Computed values

Q: What does GGA-PBEsol give for a CeRuSi3(100) slab in I4mm, No. 107 (6.2 Å film)?
A: The workfunction is 4.1 eV.

Q: What does GGA-PBEsol give for a D023 MgAg3(100) slab in I4/mmm, No. 139 (6.1 Å film)?
A: The workfunction is 4.2 eV.

Task: estimate the HISS result for a (100) film of Mg2LaZn2 (about 9 Å thick (on the ordered crystal's own axes), with Ce for the outermost La) (remark: doubtful).
Answer: workfunction 3.4 eV

Task: estimate the HSE03 result for the (11-20) surface of HfZr2NbN4 in R3m (4.8 Å film).
Answer: workfunction 3.3 eV